Task: estimate the PBEsol result for Zr3HfO8 (space group R-3m) (remark: doubtful: it includes the strain energy of another functional's geometry).
Answer: energy of formation -3.54 eV/atom